mBEEF gives CrIr5 in Cmmm a magnetization M of 0.2 μB per atom.
vdW-DF-cx predicts that a 2D sheet of LuHCl in R-3m (1 layer thick) has a density of states within about 0.2 eV of the Fermi energy of 0.150 states/eV per atom.
DFT-LDA predicts that CaTlInPbBr6 in R3 has a directionally averaged hole effective mass (harmonic mean) of 4.864 m_e.
GGA-PBEsol predicts that a (101) film of Ir3Si (about 11 Å thick, with Rh for the outermost Ir) has an electron work function of 5.0 eV.
r2SCAN meta-GGA predicts that Ag_Si in beta-Y2Si2O7 in C2/m (1-in-6 replacement) has a calculated widest band gap in the vicinity of the Fermi level of 3.757 eV and a calculated E_LUMO − E_HOMO of 0.618 eV.
GGA-PBEsol gives Ge_Tl in PdTl2F6 in Fm-3m (1-in-8 replacement) a net magnetic moment of the simulation cell (spin only) of 1 Bohr magnetons and a highest spin moment of any atom of 0.200 Bohr magnetons.
r2SCAN meta-GGA predicts that In_Si in Cr3Si in Pm-3n (1-in-8 replacement) has a density of states within about 0.4 eV of the Fermi energy of 0.668 states/eV per atom.
GGA-PBEsol predicts that MgZnGeO4 in Imma has a static relative permittivity of 11.
GGA-PBEsol gives NiPd7Cu2 in Amm2 a cell volume per atom of 14 Å^3/atom.
BEEF-vdW predicts that the PtNi6Zn2(100) surface in C2/m (slab thickness = 15.1 Å) (remark: doubtful: it includes the strain energy of another functional's geometry) has a surface energy of 1.7 J/m^2.
r2SCAN meta-GGA predicts that the AmOCl(100) surface in P4/nmm (slab thickness = 3.9 Å) has a highest spin moment of any atom of 6.030 Bohr magnetons.
GGA-PBEsol predicts that CdZn2STe2 in I-4m2 has an electron effective mass of 0.08 m_e.
HSE06 hybrid DFT gives the Cu2SnSSe2(110) surface in Cmc21 (slab thickness = 17.6 Å) a calculated E_gap of 0.9 eV.
MACE-MPA-0 (machine-learned potential) gives PtPd5 in C2/m (remark: without LO-TO splitting) a highest Γ-point phonon frequency of 207 cm⁻¹.
TM predicts that PtBi2 in P-3m1 has a density of states within about 0.4 eV of the Fermi energy of 0.562 states/eV per atom.
MS-PBEl gives Mn_Sc in ScInTe3 in Cc (1-in-6 replacement) a net magnetic moment of the simulation cell (spin only) of 4.076 Bohr magnetons and a highest spin moment of any atom of 4.138 Bohr magnetons.
DFT-LDA gives Pt_Cu in TiNiCuZn in F-43m (1-in-8 replacement) a density of states within about 0.4 eV of the Fermi energy of 0.680 states/eV per atom.
r2SCAN meta-GGA predicts that Pb_Na in Na2Ti6O13 in C2/m (1-in-4 replacement) has a highest spin moment of any atom of 0.148 Bohr magnetons.
PBEsol+DMFT predicts that V_Fe^× in CsFeF4 in P4/nmm (cell size N_atoms = 24) (remark: not the ground state) has a highest long-lived on-site d-electron moment in the paramagnetic (PM) phase of 4.776 Bohr magnetons and a largest instantaneous d-shell magnetic moment of 4.796 Bohr magnetons.
GGA-PBEsol predicts that Hf4Ir3Zn in I4/mmm has a density of states within about 0.4 eV of the Fermi energy of 0.606 states/eV per atom.
r2SCAN meta-GGA gives Ga_Sn in Mg3Au4Sn in Im-3m (1-in-4 replacement) a density of states within about 0.4 eV of the Fermi energy of 0.275 states/eV per atom.
GGA-PBEsol predicts that the (110) surface of Ba4Mg5Y in P4/mmm (11.6 Å film) has an electron work function of 2.6 eV.
HSE06+D3 gives ordered P2Se2.75S0.25 in P1 a calculated E_gap of 2.8 eV.
MS-B86bl gives Cd substituting for Co in Co in Fm-3m (1 in 27) a density of states within about 0.4 eV of the Fermi energy of 0.716 states/eV per atom, a spin polarization near E_F of -54.76 %, a net magnetic moment of the simulation cell (spin only) of 45.76 Bohr magnetons and a highest spin moment of any atom of 1.826 Bohr magnetons.
GGA-PBEsol gives Sc_In^× (site 3 of 3) in ordered Sc0.625In0.375N in Cmmm (32-atom supercell, referenced to the pure elements) an E_f of -4.7 eV.
MS0 gives Ti_Zn in spinel ZnGa2O4 (x_Ti = 25%) (remark: doubtful: the moment doesn't fit the electron count, so bands are partly filled on this k-mesh) a calculated widest band gap in the vicinity of the Fermi level of 2.979 eV and a calculated E_LUMO − E_HOMO of 0.000 eV.
optB88-vdW gives As_Mo in A15 Mo3Ge (1-in-24 replacement) a density of states within about 0.4 eV of the Fermi energy of 0.517 states/eV per atom.
GGA-PBEsol gives Hg6Cd2Se3STe4 in Pm a formation energy from the elements of -0.2 eV/atom.
r2SCAN+D4 predicts that V_Cu^× in haydeeite (MgH6Cu3O6Cl2) (36-atom supercell, referenced to the pure elements) (remark: doubtful: it includes the strain energy of another functional's geometry) has an E_f of 3.3 eV.
r2SCAN meta-GGA gives Ti2CrCo in Fm-3m (remark: doubtful) a lattice parameter a of 6.023 Å.
DFT-LDA gives YSc2Hf3C6 in C2/m a density of states within about 0.4 eV of the Fermi energy of 0.475 states/eV per atom.
HSE06 hybrid DFT gives Ge substituting for P in In2GaPAs2 in P1 (1 in 6) a calculated widest band gap in the vicinity of the Fermi level of 0.704 eV and a calculated E_LUMO − E_HOMO of 0.000 eV.